Computed values

Task: estimate the DFT-PBE result for ordered Ba0.5Sr0.5HfO3 (space group P4/mmm) (lattice fixed to that of BaSrTi2O6).
Answer: calculated band gap 3.85 eV

Task: estimate the HSE06@PBE result for PdAgNaH4 (space group P42/mmc).
Answer: calculated band gap 1.92 eV

Q: What does GLLB-SC give for HfSnO4 (space group Cmmm) (at 5 GPa)?
A: The calculated band gap is 5.13 eV.

Task: estimate the HSEsol result for HgMgH3F (space group Amm2) (at a pressure of 4 GPa).
Answer: calculated band gap 1.06 eV

Task: estimate the DFT-PBEsol result for VNb3O8 (space group Cmmm) (under uniaxial strain of -1.2% in the [001] direction).
Answer: calculated band gap 0.00 eV

Task: estimate the rVV10 result for Ti2CO2 (space group I4/mmm).
Answer: calculated band gap 0.00 eV

Q: What does DFT-PBEsol give for scandium oxide (space group R-3c) (under uniaxial strain of -1% in the [0001] direction)?
A: The calculated band gap is 4.14 eV.
In experiments on unstrained Sc2O3 (Ia-3), the band gap is 6.0 eV (approximate).

Q: What does DFT (LDA) give for ordered In0.5Al0.5N (space group P3m1)?
A: The calculated band gap is 1.10 eV.
Experimentally, In0.5Al0.5N (alloy, wurtzite, P63mc) has an optical gap of 2.56 eV (film, sputtered on sapphire, degenerate n-type 10^20-10^21 cm-3, Burstein-Moss shifted).